Computed values

amorphous oxide with a metal composition of In:Ga:Zn = 4:1:1, In atom (bonded to 5 O at 2.08 to 2.27 Å), defect-free, quenched sample 5 by LAK on r2SCAN geometries (remark: such values missed their lab check, which had only other elements; a learned potential made the glass) -> quadrupole coupling C_Q of ¹¹⁵In -234 MHz
hafnium zirconium oxide (HfZrO4) (space group Pc, #7), nitrogen–gallium complex (N_O–Ga_Hf), polar orthorhombic phase, Hf and Zr in alternate (001) planes, charge +3, spin 1/2, on the O site with 1 Hf and 2 Zr at a mean 2.11 Å, about C1 symmetry, nucleus: O with 2 Zr at 2.05 to 2.17 Å and 1 Hf at 2.12 Å, 3.92 Å from the atom with the most spin by r2SCAN on HSE06 geometries (remark: in a test radical the isotropic part was over 25% off the all-electron value) -> isotropic ¹⁷O hyperfine coupling a -2.32 MHz, axial ¹⁷O hyperfine coupling b (A∥ = a + 2b) -1.13 MHz